Computed values

| formula | space group | method | field gradient Vzz (La) [×10²¹ V/m²] | field gradient's asymmetry (La) | quadrupole coupling size (La) [MHz] | highest NQR line (La) [MHz] |
|---|---|---|---|---|---|---|
| La2Al3Si4 | Cmce | r²SCAN | 1.80 | 0.58 | 8.97 | 1.85 |